Calculated properties

fluorite-type SiO₂
functional: DFT-PBE
remark: doubtful: it includes the strain energy of another functional's geometry
relative energy (anatase structure taken as zero): 1006 meV per atom

fluorite TiO₂ in Fm3̄m, cubic
functional: DFT-PBEsol
relative energy (anatase structure taken as zero): 250.3 meV per atom